Calculated properties

When the 180° domain wall on (10-10) in R3c LiNbO3 (the X wall, at +3% biaxial strain across the polar axis) is calculated with r2SCAN+rVV10 (remark: not checked against measurements; the cell's two walls differ), the field that removes the barrier for the whole wall to move at 0 K is 2.0 MV/cm.